{"formula": "Cu hopping along the Al/TiN coincidence interface (Al(111) ∥ TiN(111), Ti-terminated)", "case": "13:12 surface unit cells, twist angle 16.1°, in-plane strain in TiN of -1.7% and -1.7%", "xc": "RPBE", "remark": "the same calculation in r2SCAN missed its lab check; an idealized interface", "Cu_Al–V_Al pair migration barrier along [1̄01] [eV]": 0.51, "Cu_Al–V_Al pair migration barrier along [12̄1] [eV]": 0.51, "Em of the Cu interstitial/interstitialcy along [1̄01] [eV]": 0.63, "Em of the Cu interstitial/interstitialcy along [12̄1] [eV]": 0.63}
{"formula": "Cu diffusion along the Σ11 [11̄0] symmetric tilt boundary with a (113) boundary plane in fcc Al", "xc": "RPBE", "remark": "the same calculation in r2SCAN missed its lab check", "Cu_Al–V_Al pair migration barrier along [11̄0] [eV]": 0.31, "Cu_Al–V_Al pair migration barrier along [332̄] [eV]": 0.51, "Em of the Cu interstitial/interstitialcy along [11̄0] [eV]": 1.07, "Em of the Cu interstitial/interstitialcy along [332̄] [eV]": 1.18}